First-principles data

Interstitial molybdenum diffusion in cobalt disilicide [Fm-3m] was studied in PBEsol on r²SCAN geometries (remark: not checked against measurements), where its migration barrier (in all three dimensions) equals 2.83 eV and its solution energy at the highest saddle (against bulk Mo) equals 3.00 eV.

Within HSE06-D3(BJ)//r²SCAN+rVV10, HfCl4 adsorbed on a full inhibitor layer of butyl(dimethylamino)dimethylsilane (bound by SiMe2(nBu)(NMe2) + H* → SiC6H15* + C2H7N; 2.1 per nm²) on a-SiO2 with an OH site density of 4.1 sites/nm² (1.45 nm² supercell) (remark: not checked against measurements; one patch of a glass that a learned potential made; the slab has a lower form) is found to have a molecular adsorption energy (negative if bound) of -0.94 eV.

Within B3LYP-D4/C-PCM, H2SO4 attack on a Si(OH)3-OSiH3 cluster representing SiO2 with Si–O bond rupture in aqueous medium (3 additional explicit water molecules, 1 M preassociated etchant, associative pathway) (remark: this method missed its lab check) is found to have a Gibbs energy rise at 25 °C (between the two points that set ωB97M-V's barrier) of 66.0 kJ/mol.

Within HSE, a Si dangling bond (backed by two Si and one O) with added OH near the interface of Al2O3 on Si(001) (interface 2 (lower Si(001) face in contact with Al2O3), 0.6 Å into the Si) (remark: one site in one model; the passivant also bonds to other atoms) is found to have a net spin moment (charge state 0) of 0.00 μB.

Within HSE06 on r²SCAN geometries, an O atom (bonded to 1 In and 3 Zn at 1.96 to 2.18 Å) in amorphous In-Zn oxide (In:Zn = 1:2) (defect-free, quenched sample 1) (remark: such values missed their lab check; a learned potential made the glass) is found to have a quadrupole coupling C_Q of ¹⁷O of 1.81 MHz.

Within r²SCAN+rVV10, BF3 adsorbed on the bare (0001) facet of Co (molecular adsorption, coverage 1.19 nm⁻²) is found to have a shortest nonbonded distance from adsorbate F to surface Co of 3.03 Å and a largest change in B-F bond length on adsorption of 0.005 Å.

the reactant complex of the gas-phase oxidative addition CuCp + NH3 → CuH(NH2)Cp (singlet) was studied in PBE0-D3(BJ)//ωB97X-D3(BJ) (remark: not checked against measurements), where its enthalpy at 298 K relative to the separated reactants equals -135.1 kJ/mol.

Within r²SCAN+rVV10, Al0.75Sc0.25N in the NaCl (B1) structure containing 2.08% indium on the metal sites (cell and ions relaxed to zero stress, single Al35Sc12InN48 SQS cell) is found to have an effective coordination number of N of 5.8 and a mean bond length of N of 2.081 Å.

Within r²SCAN on r²SCAN+rVV10 geometries, a surface Mo atom (bonded to 10 Mo, and to Al of the adsorbate; 0.1 Å below the adsorbate-free surface's top heavy atom; one of 2 alike) beside reacted AlMe2(OiPr) (split into C4H10AlO (on Mo) and CH3 (on Mo)) on clean Mo(110) surface (θ = 0.89 nm⁻²) (remark: other products may be lower) is found to have a Bader charge of Mo (ground state) of -0.41 e, a Bader charge of Mo (with the core hole, counting its charge) of -0.87 e and a range of the initial-state Mo 3d5/2 shifts over the like atoms (highest less lowest) of 0.32 eV.

A Ga atom (bonded to 5 O; 3.98 Å from the defect) at interstitial H (charge +1; as a hydroxyl; nearest metals Ga at 2.3 Å, Ga at 2.3 Å, Ga at 2.8 Å, Ga at 2.8 Å and Ga at 3.2 Å) in amorphous Ga2O3 was studied in LAK on r²SCAN geometries (remark: such values missed their lab check; a learned potential made the glass), where its quadrupole coupling C_Q of ⁷¹Ga equals 18.3 MHz.

A Zn atom (bonded to 4 O; 3.17 Å from the defect) at an O vacancy (charge 0; the missing O was bonded to 2 In and 2 Zn; nearest metals Zn at 1.7 Å, In at 1.9 Å, In at 2.1 Å, Zn at 2.6 Å and Zn at 3.2 Å) in a-InGaZnO4 obtained at a quenching rate of 270 K ps⁻¹ was studied in HSE06 on r²SCAN geometries (remark: such values missed their lab check; a learned potential made the glass), where its quadrupole coupling C_Q of ⁶⁷Zn equals 32.8 MHz.

The band of the Si-H stretch of SiH bonded to two Cl and Ge (one mode per cell) at the reacting site after the step SiH2Cl2(g) → SiHCl2* + H* (at the two atoms of one dimer (bare Ge and bare Ge)) on bare Si(001)-2×1 (cell area 2.4 nm²) was studied in GGA-PBEsol (remark: not checked against measurements; the product may have lower forms; rough, from few k-points), where its infrared intensity (per cell, summed over both in-plane directions) equals 160 km/mol.

Phosphorus on the nitrogen site (PN) in beta-silicon nitride (net charge 0, C1 with pseudo-Cs symmetry) was studied in r²SCAN, where its mean distance from P to 3 Si neighbours (for the defect's P) equals 2.097 Å and its net spin moment equals 0 μB.

The reaction imidazole → C3H3N2* + H* (by C-H scission) on clean Cu(111) surface (0.88 nm² supercell) was studied in RPBE//r²SCAN+rVV10 (remark: r2SCAN+rVV10 missed its lab check on barriers), where its activation barrier (from the adsorbed state) equals 1.43 eV and its transition-state energy (relative to the separated reactants) equals 1.36 eV.

Within rev-vdW-DF2, the step in which adsorbed CHCHCHCHCH and adsorbed O react to give adsorbed CHCHCCHCH and adsorbed OH on Ni(111) (remark: not checked against measurements) is found to have a reaction energy (each species adsorbed separately) of 0.02 eV.

Within PBEsol ΔSCF on r²SCAN+rVV10 geometries, a surface Ir atom (bonded to 9 Ir, and to W of the adsorbate; 0.1 Å above the adsorbate-free surface's top heavy atom) beside reacted WOCl4 (split into Cl3OW (on Ir) and Cl (on Ir)) on clean Ir(111) surface (θ = 0.98 nm⁻²) (remark: its lab check passed, but had no case like this; other products may be lower) is found to have a core-level Ir 4f7/2 binding energy (from the Fermi level, calibrated to one measured line) of 60.67 eV and a core-level Ir 4f7/2 binding-energy shift (relative to the substrate's own line) of -0.14 eV.

An O atom (neighbours Ga at 1.79 Å (which has 3 O), Zn at 1.94 Å (4 O), Zn at 1.97 Å (4 O); 2.81 Å from the defect) at an O vacancy (charge +1; the missing O was bonded to 1 Ga and 3 Zn; nearest metals Ga at 1.6 Å, Zn at 2.0 Å, Zn at 2.2 Å, Zn at 2.3 Å and Zn at 3.2 Å) in amorphous Ga-Zn oxide (Ga:Zn = 1:2) was studied in LAK on r²SCAN geometries (remark: not checked against measurements; a learned potential made the glass; this form is never the stable one in HSE06), where its isotropic ¹⁷O hyperfine coupling equals -39.5 MHz, its principal ¹⁷O hyperfine value (smallest in size) equals -24.4 MHz, its principal ¹⁷O hyperfine value (middle in size) equals -24.9 MHz and its principal ¹⁷O hyperfine value (largest in size) equals -69.3 MHz.

CsCl-type YTl [Pm-3m] was studied in r²SCAN + Boltzmann transport with electron-phonon scattering (remark: this method missed its lab check on Hall coefficients for a constant mean free path), where its ordinary weak-field Hall coefficient at 295 K (negative if electron-like) equals -4.84 ×10⁻¹⁰ m³/C and its phonon-limited Hall mobility at 295 K equals 14 cm²/(V s).

Within LAK on r²SCAN geometries, an O atom (bonded to 3 Ga; 3.54 Å from the defect) at an O vacancy (charge 0; the missing O was bonded to 2 Ga and 2 Zn; nearest metals Ga at 1.5 Å, Ga at 1.7 Å, Zn at 2.5 Å, Zn at 2.6 Å and Ga at 3.3 Å) in amorphous ternary oxide containing gallium and zinc in a mole ratio of 5 to 1 (remark: such values missed their lab check; a learned potential made the glass) is found to have a quadrupole coupling C_Q of ¹⁷O of 4.89 MHz.

the gas-phase reaction GeH3(iBu) → GeH3 + iBu was studied in CCSD(T)//PBE0-D3(BJ), where its bond dissociation enthalpy at 298 K equals 317.4 kJ/mol.

Within CCSD(T)//ωB97X-D3(BJ), the gas-phase ion-pair formation e⁻ + tBuOH → CH3C(CH2)(CH3)OH⁺ (rearranged) + H⁻ + e⁻ (parent molecule: tert-butanol) (remark: not checked against measurements) is found to have a thermochemical threshold energy at 0 K of 9.56 eV.

Within r²SCAN+rVV10, the reaction Si-N + H2O → Si-OH + H-N of one molecule with one Si-N bond in amorphous SiBCN with 8 at.% H (Si28B24N54C8H10 model) (single bond of length 1.86 Å chosen for a low saddle-point energy, nearest neighbours 3 N and 1 C for the attacked Si and 3 Si for the leaving N, angles to the bond at the latter 107° and 119°) (remark: not checked against measurements; the glass is a bond-switching model; this glass's gap and easiest reactions may be those of defects) is found to have an energy of the molecule beside the bond before it reacts (relative to the free gas and the empty glass) of -0.88 eV.

Within HSE06+rVV10 on r²SCAN+rVV10 geometries, lone molybdenum atom on a free-standing one-layer 1T-ZrS2 membrane with two S vacancies, one in each face and as near each other as possible (remark: the same calculation in r2SCAN+rVV10 missed its lab check; includes a lasting relaxation of the sheet; the empty opening is metastable) is found to have a binding energy (at its deepest site, against the free atom, positive if bound) of 4.01 eV and an energy relative to an adatom on the pristine sheet (at its deepest site) of -0.50 eV.

Within PBE0-D3(BJ)//ωB97X-D3(BJ), the gas-phase ion-pair formation e⁻ + As(iPr)Cl2 → AsCl2⁻ + iPr⁺ + e⁻ (remark: not checked against measurements; a ground state's spin is unsure) is found to have a thermochemical threshold energy at 0 K of 8.13 eV.